Simulation summary

Pb5SnS3Te3 in P3m1, [0001] axis strained uniaxially by +1.2% by DFT-HSE06 -> calculated smallest direct gap 0.811 eV, energy relative to the unstrained cell 0.654 meV/atom, uniaxial stress, positive in tension 0.541 GPa